C dangling bond (backed by three Si, a C adatom on the hollow site) near the interface of SiO2 on the polar faces of 4H-SiC (model 3), 0.4 Å into the amorphous SiO2 from interface 1, the Si face (0001) of 4H-SiC against SiO2 by HISS (remark: one site in one model; the same calculation in HSE06 missed its lab check) -> Et − Ev (+1/0), 4H-SiC 0.30 eV, Et − Ev (0/-1), 4H-SiC 2.60 eV